Calculated properties

RbNaPtH2 [R3m] by DFT-r2SCAN → heat of formation -0.30 eV per atom
monoclinic AuGeTaO<sub>5</sub> [No. 15] by optB88-vdW (remark: doubtful: it includes the strain energy of another functional's geometry) → heat of formation -1.89 eV per atom
Y2Pt3Si [R-3m] by OFR2 → heat of formation -1.14 eV per atom
cubic MnRu<sub>2</sub>As [No. 225] by DFT-r2SCAN → heat of formation -0.23 eV per atom
tetragonal lanthanum orthoniobate by WC (remark: doubtful: it includes the strain energy of another functional's geometry) → heat of formation -3.35 eV per atom
trigonal CdGe<sub>2</sub>SeTe<sub>2</sub> [No. 156] by SCAN+rVV10 → heat of formation -0.19 eV per atom
orthorhombic CuGaSn [No. 69] by PET-OMat-S (machine-learned potential) → heat of formation 0.01 eV per atom
triclinic ordered Zn<sub>0.5</sub>Cd<sub>1.5</sub>InPN<sub>4</sub> [No. 1] by DFT-PBEsol → heat of formation -0.20 eV per atom